DFT results

formula & system & functional & remark & result \\
\hline
extra carbon atom in an interstitial position near the Al2O3/SiC(0001) boundary (4H polytype) & 1.1 Å into the amorphous Al2O3 from interface 1, the Si face, (0001), of 4H-SiC against Al2O3, bonded to 1 Al + 2 O at charge +2, bonded to 3 Al + 1 O at charge -2 & HSE06 & one site in one model; its depth differs with its charge; this method missed its lab check & isotropic C-13 hyperfine coupling of the atom with the most spin (charge state -1) 102.0 MHz \\
C interstitial near the amorphous Al2O3/amorphous InGaZn4O7 interface & 0.1 Å into the amorphous Al2O3 from interface 2, bonded to 2 O + 1 Zn at charge +3, bonded to 1 Ga + 1 O + 1 Zn at charge 0 & HSE06 & one site in one model; the defect moves or rebonds away from this site; this method missed its lab check & isotropic C-13 hyperfine coupling of the atom with the most spin (charge state +3) 384.8 MHz \\
C interstitial near the nitrided SiO2/4H-SiC interface on the polar faces & 0.4 Å into the 4H-SiC from interface 1, the Si face, (0001), of 4H-SiC against nitrided SiO2, bonded to 4 Si at charge +2, bonded to 4 Si at charge -2 & HSE06 & one site in one model; the defect moves or rebonds away from this site; this method missed its lab check & isotropic C-13 hyperfine coupling of the atom with the most spin (charge state -1) 58.2 MHz \\